First-principles data

[r²SCAN+rVV10] NiCo₂Te₆ [#162], free-standing 2D crystal, 2 monolayers: mean distance to the closest neighbouring atom = 2.530 Å, thickness between the outermost atoms = 8.306 Å, mean interlayer d-spacing = 5.601 Å
[GGA-PBEsol] Al₃NiCo₂ [#156], (112̄0) surface plane, thickness t = 6.7 Å: mean distance to the closest neighbouring atom = 2.353 Å, distance between the top and bottom atomic planes of the slab = 5.650 Å, separation of the closest pair of atoms = 2.242 Å
[GGA-PBEsol] Au2Ag12In5 [C2/m], (110) surface, 13.3 Å film: mean distance to the closest neighbouring atom = 2.752 Å, distance between the top and bottom atomic planes of the slab = 12.25 Å, separation of the closest pair of atoms = 2.637 Å
[HSE06 hybrid DFT] SrCaNI [R-3m], (11-20) surface, 9.6 Å film: mean distance to the closest neighbouring atom = 2.606 Å, distance between the top and bottom atomic planes of the slab = 9.258 Å, separation of the closest pair of atoms = 2.241 Å
[GGA-PBEsol] Co₆Nb₄Ta₃ [#166], (101̄1) surface plane, thickness t = 8.4 Å: mean distance to the closest neighbouring atom = 2.486 Å, distance between the top and bottom atomic planes of the slab = 7.535 Å, separation of the closest pair of atoms = 2.358 Å
[r2SCAN meta-GGA] Al₃Cu₂NiHfSc₂ [#38], (010) surface plane, thickness t = 12.0 Å: mean distance to the closest neighbouring atom = 2.564 Å, distance between the top and bottom atomic planes of the slab = 10.69 Å, separation of the closest pair of atoms = 2.433 Å
[r2SCAN meta-GGA] Au₄Pd₄Hf [#139], (100) surface plane, thickness t = 8.6 Å: mean distance to the closest neighbouring atom = 2.774 Å, distance between the top and bottom atomic planes of the slab = 7.110 Å, separation of the closest pair of atoms = 2.742 Å
[GGA-PBEsol] AgPt, (110)-oriented film, around 8 Å thick, {100} surface in the parent cubic setting, substitutional Cd on the outermost Ag sites: mean distance to the closest neighbouring atom = 2.738 Å, thickness between the outermost atoms = 6.392 Å, nearest-neighbor distance between a substituted site and the rest of the film = 2.754 Å
[r2SCAN meta-GGA] Cu₃SrGe₂ [#12], (110) surface plane, thickness t = 11.6 Å: mean distance to the closest neighbouring atom = 2.523 Å, distance between the top and bottom atomic planes of the slab = 10.87 Å, separation of the closest pair of atoms = 2.318 Å
[r2SCAN meta-GGA] AuLiP₂ [#12], (010) surface plane, thickness t = 4.8 Å: mean distance to the closest neighbouring atom = 2.320 Å, distance between the top and bottom atomic planes of the slab = 3.259 Å, separation of the closest pair of atoms = 2.228 Å
[GGA-PBEsol] Mn2Ge [P-62m], (10-10) surface, 16.7 Å film: mean distance to the closest neighbouring atom = 2.429 Å, distance between the top and bottom atomic planes of the slab = 14.98 Å, separation of the closest pair of atoms = 2.353 Å
[r2SCAN meta-GGA] Ga₂CuPtCa [#129], (100) surface plane, thickness t = 8.5 Å: mean distance to the closest neighbouring atom = 2.548 Å, distance between the top and bottom atomic planes of the slab = 7.045 Å, separation of the closest pair of atoms = 2.412 Å
[r2SCAN meta-GGA] vanadium digermanide [#180], (112̄0) surface plane, thickness t = 8.7 Å: mean distance to the closest neighbouring atom = 2.527 Å, distance between the top and bottom atomic planes of the slab = 7.382 Å, separation of the closest pair of atoms = 2.489 Å
[HSE06+D3] SnMgSi₂O₆ [#146], free-standing 2D crystal, 2 monolayers: mean distance to the closest neighbouring atom = 1.823 Å, thickness between the outermost atoms = 10.45 Å, mean interlayer d-spacing = 6.859 Å
[r2SCAN meta-GGA] dizirconium silicide [#139], (100) surface plane, thickness t = 9.7 Å: mean distance to the closest neighbouring atom = 2.773 Å, distance between the top and bottom atomic planes of the slab = 8.466 Å, separation of the closest pair of atoms = 2.692 Å
[r2SCAN meta-GGA] PdCoY₄ [#15], (010) surface plane, thickness t = 13.1 Å: mean distance to the closest neighbouring atom = 2.784 Å, distance between the top and bottom atomic planes of the slab = 11.22 Å, separation of the closest pair of atoms = 2.668 Å
[r2SCAN meta-GGA] Zn₄Cu₅Ag [#123], (110) surface plane, thickness t = 4.2 Å (remark: doubtful: the cells may differ in a second way, such as a distortion that only some of them made, so their differences needn't come from the stated change): mean distance to the closest neighbouring atom = 2.496 Å, distance between the top and bottom atomic planes of the slab = 2.631 Å, separation of the closest pair of atoms = 2.454 Å
[r2SCAN meta-GGA] PtCo₃Fe [#11], (010) surface plane, thickness t = 5.4 Å: mean distance to the closest neighbouring atom = 2.432 Å, distance between the top and bottom atomic planes of the slab = 3.746 Å, separation of the closest pair of atoms = 2.391 Å
[r2SCAN meta-GGA] AlSc₄YN₆ [#12], (100) surface plane, thickness t = 4.7 Å: mean distance to the closest neighbouring atom = 2.120 Å, distance between the top and bottom atomic planes of the slab = 2.978 Å, separation of the closest pair of atoms = 2.062 Å
[HSE06 hybrid DFT] Al₂Cs₂P₂S [#12], (010) surface plane, thickness t = 9.9 Å: mean distance to the closest neighbouring atom = 2.613 Å, distance between the top and bottom atomic planes of the slab = 9.005 Å, separation of the closest pair of atoms = 2.237 Å
[HSE06 hybrid DFT] AgGaSTe [Cc], (010) surface, 12.7 Å film: mean distance to the closest neighbouring atom = 2.445 Å, distance between the top and bottom atomic planes of the slab = 12.00 Å, separation of the closest pair of atoms = 2.271 Å
[r2SCAN meta-GGA] MoW₆ [#139], (001) surface plane, thickness t = 11.0 Å: mean distance to the closest neighbouring atom = 2.679 Å, distance between the top and bottom atomic planes of the slab = 9.154 Å, separation of the closest pair of atoms = 2.641 Å
[HSE06 hybrid DFT] Al₃BNP₃ [#8], (010) surface plane, thickness t = 5.2 Å: mean distance to the closest neighbouring atom = 1.941 Å, distance between the top and bottom atomic planes of the slab = 4.339 Å, separation of the closest pair of atoms = 1.411 Å
[r2SCAN meta-GGA] VMoTiO₆ [#102], (100) surface plane, thickness t = 9.4 Å: mean distance to the closest neighbouring atom = 1.846 Å, distance between the top and bottom atomic planes of the slab = 9.402 Å, separation of the closest pair of atoms = 1.727 Å